{"formula": "H8N2ClF", "sg": "F-43m", "xc": "PBEsol", "remark": "doubtful: the cell and its end members may not have kept one structure", "alloy formation enthalpy from the P-43m parent compounds H4NF and H4NCl [meV/atom]": 41.44}
{"formula": "ZnFePO5", "sg": "P-1", "case": "Sb substituting for P, 1 in 4", "xc": "LDA", "remark": "doubtful: it includes the strain energy of another functional's geometry", "substitution energy [eV]": 5.40}
{"formula": "epsilon-InSe", "sg": "P-6m2", "case": "Sc substituting for Se (site 2 of 2), 1 in 16", "xc": "rVV10", "theoretical electronic gap between occupied and empty levels [eV]": 0.000}
{"formula": "CrIr2Rh", "sg": "Ama2", "xc": "PET-OMat-S (machine-learned potential)", "V/N [Å^3/atom]": 13.7}